DFT results

* m-hafnium oxide, As_Hf center, spin-polarized, total moment 0 μB at charge state +1 and 1 μB at charge state 0: DD-r2SCAN (remark: one charge is never the lowest (negative U); such barriers missed their lab check, and real ones can be far lower) Marcus-theory energy barrier to electron capture, initial charge +1 0.13 eV